Simulation summary

Y5ScCu4 (space group P4/mmm) / r²SCAN / single-crystal elastic constant C11 117 GPa / single-crystal elastic constant C12 40.6 GPa / single-crystal elastic constant C13 41.3 GPa / single-crystal elastic constant C33 111 GPa / single-crystal elastic constant C44 37.5 GPa / single-crystal elastic constant C66 31.0 GPa